the reaction Ir(MeCp)(cod)* → Ir(cyclo[CCH2CH2CHCHCH2CH2CH])(MeCp)* + H* on Ir(211) (cod: 1,5-cyclooctadiene) was studied in optB88-vdW//rev-vdW-DF2 (remark: the same calculation in rev-vdW-DF2 missed its lab check; an adsorbate's ring lies on the surface, and has nearly left its metal), where its Ea from the adsorbed reactant equals 0.44 eV.
Within optB88-vdW//rev-vdW-DF2, the reaction Ru(CO)5* → Ru(CO)4* + CO* on Ru(0001) precovered with 7.5 H per nm² (1.59 nm² cell) (remark: the same calculation in rev-vdW-DF2 missed its lab check on clean surfaces' barriers; a ligand is bound by another atom than usual; it may split as it lands) is found to have an Ea from the adsorbed reactant of 0.17 eV.
Within RPBE//rev-vdW-DF2, the reaction Rh(C2H4)2(acac)* → Rh(CH3C(O)CHC(CH2)O)(C2H4)2* + H* on Rh(111) precovered with 1.3 acac per nm² (1.57 nm² cell, acac: acetylacetonate) (remark: the reactant is unbound in this method, so this means little) is found to have an Ea from the adsorbed reactant of 0.63 eV.
the surface reaction CH₃CH₂I(ads) → C₂H₅(ads) + I(ads) on Cp-covered Mo(110) (2.3 Cp nm⁻²) (1.75 nm² cell) was studied in RPBE//rev-vdW-DF2, where its Ea from the adsorbed reactant equals 0.45 eV and its transition-state energy relative to the separately adsorbed products equals 1.87 eV.
the reaction Ru(acac)(CO)2* → Ru(acac)(CO)* + CO* on Al/Ru-terminated RuAl(110) (acac: acetylacetonate) was studied in rev-vdW-DF2 (remark: this method missed its lab check), where its Ea from the adsorbed reactant equals 0.54 eV.
the decomposition of adsorbed Mo(NH₂)(PF₃)₃ to adsorbed Mo(PF₃)₃ and NH₂ over the Mo/N-terminated (001) surface of β-Mo₂N was studied in rev-vdW-DF2 (remark: this method missed its lab check), where its Ea from the adsorbed reactant equals 1.04 eV.
Within r2SCAN+rVV10//rev-vdW-DF2, the surface reaction Co(CO)₄(a) → Co(CO)₃(a) + CO(a) on Si-terminated CoSi₂(111) with H preadsorbed at 8.1 atoms nm⁻² (1.12 nm² cell) (remark: the same calculation in rev-vdW-DF2 missed its lab check on clean surfaces' barriers; the layer has a lower arrangement that the search missed) is found to have an Ea from the adsorbed reactant of 0.69 eV and a transition-state energy relative to the gas-phase reactant of -1.38 eV.
Within optB88-vdW//rev-vdW-DF2, CH₂CHCH₂_ads → CH₂CHCH_ads + H_ads on aluminum-terminated NiAl(100) (remark: the same calculation in rev-vdW-DF2 missed its lab check) is found to have an Ea from the adsorbed reactant of 1.29 eV.